Calculated properties

rhombohedral Ce2 O5 U1 (No. 166) | PBEsol+U, of the electrons alone, at long wavelengths | refractive index: 2.277 | birefringence: 0.001
NiVCl6 (R3) | PBE+U+D3, of the electrons alone, at long wavelengths | refractive index: 2.143 | birefringence: 0.267